Compound & Symmetry & Method & Remark & Enthalpy of mixing ΔH_mix with respect to pure P3221 sulfur and P3221 tellurium [meV per atom] \\
\hline
TeS2 (tellurium disulfide) & C2, no. 5 & r2SCAN+D3(BJ) & doubtful: the cell and its end members may not have kept one structure & 25.87 \\